Computed values

Crystal; Case; Method; Remark; log10 of the site-normalised net rate (s⁻¹) at 150 °C, parallel reactions not considered; log10 of the site-normalised net rate (s⁻¹) at 250 °C, parallel reactions not considered; log10 of the site-normalised net rate (s⁻¹) at 350 °C, parallel reactions not considered
hydroxylated monoclinic HfO2(-111), with 2.3 terminal OH and 2.3 bridging OH per nm²; "reaction O-H* + Ru(EtCp)2 → O-Ru(EtCp)* + EtCpH (Ru(EtCp)2 = bis(ethylcyclopentadienyl)ruthenium) at a full inhibitor layer of (dimethylamino)trimethylsilane (bound by SiMe3(NMe2) + H* → SiC3H9* + C2H7N; 3.1 per nm²), 1.31 nm² cell, gas at 10 Pa"; transition-state theory on optB88-vdW//r2SCAN+rVV10; "not checked against measurements; crowded by its periodic images; from a constrained structure, not a true saddle; the final products' energy is unknown; with estimated vibrations"; -64.9; -52.8; -44.5